{"formula": "Ba2 O6 Ti1 Zr1", "sg": "Fm-3m, cubic", "xc": "SevenNet-l3i5+D3(BJ) (machine-learned potential)", "energy per atom referenced to the P4/mmm structure [meV/atom]": -14.63}
{"formula": "O6 Pb2 Ti1 Zr1", "sg": "R3m, rhombohedral", "xc": "GGA-PBE", "energy per atom referenced to the P4/mmm structure [meV/atom]": -35.27}